Simulation summary

Compound & Symmetry & Method & Result \\
\hline
intermetallic Ca5ScIn6 & #71 & r²SCAN & nearest neighbours (Sc–In) 3.08 Å; nearest neighbours (Ca–In) 3.22 Å \\
WO2(TeO3) & Cc & r²SCAN & nearest neighbours (W–O) 1.75 Å; nearest neighbours (Te–O) 1.88 Å \\
Ba2RhPt4Sb3 (barium rhodium platinum antimonide) & #115 & r²SCAN & nearest neighbours (Pt–Sb) 2.66 Å; nearest neighbours (Rh–Pt) 2.66 Å; nearest neighbours (Ba–Rh) 3.50 Å \\
Ag2IrO4 & C2/m & r²SCAN & nearest neighbours (Ir–O) 1.86 Å; nearest neighbours (Ag–O) 2.12 Å \\
LiLaSnTe3 (lithium lanthanum tin telluride) & #11 & r2SCAN+rVV10 & nearest neighbours (Li–Te) 2.76 Å; nearest neighbours (Sn–Te) 3.05 Å; nearest neighbours (La–Te) 3.28 Å \\
RbCuZnSe2 (rubidium copper zinc selenide) & #67 & r2SCAN+rVV10 & nearest neighbours (Cu–Se) 2.26 Å; nearest neighbours (Zn–Se) 2.49 Å; nearest neighbours (Rb–Se) 3.52 Å \\
intermetallic Ca2LaZn2In2 & #166 & r²SCAN & nearest neighbours (Zn–In) 2.74 Å; nearest neighbours (Ca–In) 3.17 Å; nearest neighbours (La–Zn) 3.36 Å \\
Rb2Na2GeS4 & #15 & r2SCAN+rVV10 & nearest neighbours (Ge–S) 2.22 Å; nearest neighbours (Na–S) 2.68 Å; nearest neighbours (Rb–S) 3.29 Å \\
La4GdSe5 & R-3m & r2SCAN+rVV10 & nearest neighbours (Gd–Se) 2.92 Å; nearest neighbours (La–Se) 3.03 Å \\
RbEuTe2O8 & #15 & r²SCAN & nearest neighbours (Te–O) 1.84 Å; nearest neighbours (Eu–O) 2.24 Å; nearest neighbours (Rb–O) 2.86 Å \\
C5H7Cl2NO2 & #14 & r2SCAN+rVV10 & nearest neighbours (H–O) 0.98 Å; nearest neighbours (H–N) 1.05 Å; nearest neighbours (C–H) 1.08 Å; nearest neighbours (C–O) 1.30 Å; nearest neighbours (C–N) 1.35 Å; nearest neighbours (C–Cl) 1.71 Å \\
EuCd(OH)2Cl2 & #156 & r²SCAN & nearest neighbours (O–H) 0.97 Å; nearest neighbours (Cd–O) 2.34 Å; nearest neighbours (Eu–O) 2.39 Å; nearest neighbours (H–Cl) 2.66 Å \\